{"formula": "the reaction CCC* → C2* + C* on Si-terminated Mo3Si(110)", "xc": "optB88-vdW//rev-vdW-DF2", "remark": "the same calculation in rev-vdW-DF2 missed its lab check", "activation barrier relative to the adsorbed reactant [eV]": 1.29}
{"formula": "CFC(O)O(a) → CC(O)O(a) + F(a) on the Ru(0001) facet", "xc": "rev-vdW-DF2", "remark": "this method missed its lab check", "activation barrier relative to the adsorbed reactant [eV]": 0.32}
{"formula": "scission of surface-bound CHCCH into surface-bound CHC and CH on the N/Ti termination of TiN(100)", "xc": "RPBE//rev-vdW-DF2", "activation barrier relative to the adsorbed reactant [eV]": 2.11}
{"formula": "the reaction AlH(acac)* → Al(acac)* + H* on Al-terminated θ-CuAl2(001)", "case": "acac: acetylacetonate", "xc": "r²SCAN+rVV10//rev-vdW-DF2", "remark": "the same calculation in rev-vdW-DF2 missed its lab check; the surface itself rearranges", "activation barrier relative to the adsorbed reactant [eV]": 1.02}
{"formula": "CHNH* dissociation to HCN* + H* on the Ti₅Si₃(0001) surface exposing both Si and Ti", "xc": "r²SCAN+rVV10//rev-vdW-DF2", "remark": "the same calculation in rev-vdW-DF2 missed its lab check; run without spin, with rev-vdW-DF2's change with spin added; the program warned about an electronic state", "activation barrier relative to the adsorbed reactant [eV]": 0.79}
{"formula": "reaction Mo(CH3NCH2)(N(CH3)2)* → Mo(N(CH3)2)* + CH3NCH2* on Mo(321)", "xc": "rev-vdW-DF2", "remark": "this method missed its lab check", "activation barrier relative to the adsorbed reactant [eV]": 0.78}
{"formula": "N(CH₃)₃(a) → CH₃N(CH₂)CH₃(a) + H(a) on the Ni(111) facet", "xc": "r²SCAN+rVV10//rev-vdW-DF2", "remark": "the same calculation in rev-vdW-DF2 missed its lab check", "activation barrier relative to the adsorbed reactant [eV]": 0.85, "energy of the activated complex relative to the reactant in the gas phase [eV]": -0.44}
{"formula": "surface step AlH₃(N(CH₃)₃)* → AlH₂(N(CH₃)₃)* + H* on the Al-terminated RuAl(100) surface", "xc": "rev-vdW-DF2", "remark": "this method missed its lab check", "activation barrier relative to the adsorbed reactant [eV]": 0.88, "energy of the activated complex relative to the reactant in the gas phase [eV]": -1.23}
{"formula": "loss of Cl from Al(CH₃CH(CH₂)CH₃)2Cl* to form Al(CH₃CH(CH₂)CH₃)2* + Cl* on the NiAl(110) facet with a mixed aluminum–nickel top layer", "xc": "RPBE//rev-vdW-DF2", "remark": "the saddle has no imaginary mode on a rigid slab", "activation barrier relative to the adsorbed reactant [eV]": 0.39, "energy of the activated complex relative to the reactant in the gas phase [eV]": 0.48}
{"formula": "Cl atom transfer from adsorbed SiBr₂Cl to the Si-terminated (112) surface of tetragonal WSi₂, leaving SiBr₂*", "xc": "RPBE//rev-vdW-DF2", "activation barrier relative to the adsorbed reactant [eV]": 0.55}
{"formula": "CH₃C(CH₃)NH₂(a) → CH₃C(CH₂)NH₂(a) + H(a) on the Rh(111) facet", "xc": "r²SCAN+rVV10//rev-vdW-DF2", "remark": "the same calculation in rev-vdW-DF2 missed its lab check; the slab's lower magnetic state isn't used", "activation barrier relative to the adsorbed reactant [eV]": 0.56}
{"formula": "COH* → OH* + C* on Co/Si-terminated CoSi₂(110)", "xc": "optB88-vdW//rev-vdW-DF2", "remark": "the same calculation in rev-vdW-DF2 missed its lab check; the surface itself rearranges", "activation barrier relative to the adsorbed reactant [eV]": 1.00}
{"formula": "the reaction cyclo[CH(SiCl3)CHCHCHCH]* → cyclo[CH(SiCl2)CHCHCHCH]* + Cl* on Si-terminated IrSi(011) (axes b < a < c)", "xc": "rev-vdW-DF2", "remark": "this method missed its lab check; the barrier may be too low, as DFT didn't follow the whole path", "activation barrier relative to the adsorbed reactant [eV]": 1.49, "energy of the activated complex relative to the reactant in the gas phase [eV]": -0.34}
{"formula": "CHCHCHCHCH* → CHCHCH* + C₂H₂* on Si-terminated RhSi(011) (MnP type, lattice parameters b < a < c)", "xc": "rev-vdW-DF2", "remark": "this method missed its lab check", "activation barrier relative to the adsorbed reactant [eV]": 1.25}
{"formula": "surface decomposition of SiHN(CH₃)₂* to SiN(CH₃)₂* + H* on the Si termination of TiSi₂(111) in the C54 phase", "xc": "rev-vdW-DF2", "remark": "this method missed its lab check", "activation barrier relative to the adsorbed reactant [eV]": 0.52}
{"formula": "BHCl₂(a) → BHCl(a) + Cl(a) on the Co(0001) facet", "xc": "RPBE//rev-vdW-DF2", "activation barrier relative to the adsorbed reactant [eV]": 0.16, "energy of the activated complex relative to the reactant in the gas phase [eV]": -0.39}